First-principles data

When a vacant O site (Va_O) in rutile titanium dioxide (charge 0, spin 1, about C1 symmetry, nucleus: Ti with 6 O at 1.98 to 2.05 Å, 7.52 Å from the atom with the most spin) is calculated with HSE06 hybrid DFT (remark: hardly checked against measurements for such a metal; much of the isotropic part may be the PAW potential's error; the orbital term is left out, and may be large), the principal titanium-47 hyperfine parameter closest to zero is 5.72 MHz, the intermediate-magnitude principal value of the ⁴⁷Ti hyperfine tensor is 10.6 MHz, the principal titanium-47 hyperfine parameter of greatest magnitude is 27.4 MHz and the core correction A_1c to the isotropic ⁴⁷Ti HFCC is 23.0 MHz.